At the hybrid DFT (HSE06) level, a (110)-oriented film of copper gallium ditelluride (~8 Å thick) shows a calculated VBM–CBM gap of 1.60 eV.

According to DFT-PBEsol, a (110)-oriented surface of La$_{2}$NSeF [C2/m] (film 3.8 angstroms in thickness) (remark: doubtful: the cells may differ in a second way, such as a distortion that only some of them made, so their differences needn't come from the stated change) has a calculated VBM–CBM gap of 1.78 eV.

According to DFT-PBEsol, Y$_{2}$ScN$_{3}$ [Immm] has a calculated VBM–CBM gap of 0.00 eV.

At the DFT-PBEsol level, TiTaC$_{2}$ [P$\bar{3}$m1] shows a calculated VBM–CBM gap of 0.00 eV.

At the DFT (r2SCAN) level, the (010) surface of La3ScO6 [Amm2] (18.7 Å film) shows a calculated VBM–CBM gap of 3.47 eV.

At the HSE12 level, Cd$_{4}$HgS$_{2}$Se$_{3}$ [R3m] shows a calculated VBM–CBM gap of 1.27 eV.

At the HSEsol level, Sc$_{4}$AsTe$_{3}$ [I4/mmm] shows a calculated VBM–CBM gap of 0.00 eV.

According to hybrid DFT (HSE06), a (100)-oriented surface of Rb$_{2}$PdH$_{2}$ [I4/mmm] (film 10.6 angstroms in thickness) has a calculated VBM–CBM gap of 0.00 eV.

According to DFT (r2SCAN), W$_{2}$CoNi$_{4}$Cu [P4/mmm] has a calculated VBM–CBM gap of 0.00 eV.

At the hybrid DFT (HSE06) level, a (11-20) film of ZnSnSbBi (about 9 Å thick (on the ordered crystal's own axes), with As for the outermost Bi) shows a calculated VBM–CBM gap of 0.52 eV.

At the HSE12s level, ZrSn2S2Se4 [Cm] shows a calculated VBM–CBM gap of 1.00 eV.

According to DFT (LDA), a (11$\bar{2}$0)-oriented surface of NaZrS$_{2}$ [R$\bar{3}$m] (film 3.6 angstroms in thickness) has a calculated VBM–CBM gap of 0.00 eV.

According to hybrid DFT (HSE06), a (11$\bar{2}$0)-oriented surface of ScHfN$_{2}$ [R$\bar{3}$m] (film 9.5 angstroms in thickness) has a calculated VBM–CBM gap of 0.00 eV.

According to r²SCAN-L, ZrTiCoNiGe$_{2}$ [Pm] has a calculated VBM–CBM gap of 0.00 eV.

According to hybrid DFT (HSE06), ordered In$_{0.6}$Ga$_{0.4}$P [Cm] has a calculated VBM–CBM gap of 1.47 eV.

At the HISS level, CdHg$_{4}$SSe$_{4}$ [I$\bar{4}$m2] shows a calculated VBM–CBM gap of 0.54 eV.

According to hybrid DFT (HSE06), a (010) film of BaSr2Ga2Si2 (about 12 Å thick (on the ordered crystal's own axes), with Ca for the outermost Ba) has a calculated VBM–CBM gap of 0.00 eV.

According to hybrid DFT (HSE06), a (11$\bar{2}$0)-oriented surface of BaTlAs [P3m1] (film 4.6 angstroms in thickness) has a calculated VBM–CBM gap of 0.00 eV.

According to DFT (r2SCAN), Nb$_{12}$Ga$_{6}$B$_{5}$C [P$\bar{3}$1m] has a calculated VBM–CBM gap of 0.00 eV.

According to DFT-PBEsol, MgLa3Zn4 [R-3m] has a calculated VBM–CBM gap of 0.00 eV.

According to N12-SX, a (100)-oriented surface of Ba$_{2}$SbSnP [P2$_{1}$/m] (film 14.7 angstroms in thickness) has a calculated VBM–CBM gap of 0.59 eV.

At the HSEsol level, a (100)-oriented surface of dicopper tin trisulfide [Cmc2$_{1}$] (film 11.4 angstroms in thickness) shows a calculated VBM–CBM gap of 1.21 eV.

At the vdW-DF3-opt2 level, the (11-20) surface of BaPtZnIn [R3m] (6.7 Å film) shows a calculated VBM–CBM gap of 0.00 eV.

At the r²SCAN+SOC level, HfCuGa [P-62m] shows a calculated VBM–CBM gap of 0.00 eV.

At the DFT-PBEsol level, a (100)-oriented surface of Co$_{2}$ZrGe$_{2}$ [I4/mmm] (film 7.5 angstroms in thickness) shows a calculated VBM–CBM gap of 0.00 eV.

According to r²SCAN+SOC, a (11$\bar{2}$0)-oriented surface of ZrV$_{3}$C$_{4}$ [R$\bar{3}$m] (film 4.5 angstroms in thickness) has a calculated VBM–CBM gap of 0.00 eV.

According to HISS, a (010)-oriented surface of Hf$_{2}$TiMoN$_{2}$ [Amm2] (film 11.2 angstroms in thickness) has a calculated VBM–CBM gap of 0.00 eV.

According to r²SCAN+rVV10, CoNi$_{2}$Cu$_{5}$ [R3m] has a calculated VBM–CBM gap of 0.00 eV.

At the DFT (r2SCAN) level, a (10$\bar{1}$0)-oriented surface of Sc$_{3}$CoIn [P6$_{3}$/mmc] (film 17.7 angstroms in thickness) shows a calculated VBM–CBM gap of 0.00 eV.

According to r²SCAN+SOC, CaYAgS3 [P21/m] has a calculated VBM–CBM gap of 1.38 eV.

At the DFT (r2SCAN) level, a (11$\bar{2}$0)-oriented film of In$_{2}$AuCoSb$_{2}$ (roughly 9 angstroms thick, using the ordered phase's crystallographic axes, outermost indium atoms replaced by gallium) shows a calculated VBM–CBM gap of 0.00 eV.

According to HISS, a 2D sheet of monoclinic HfTiSnS6 [Cm, monoclinic] (3 monolayers) has a calculated VBM–CBM gap of 1.82 eV.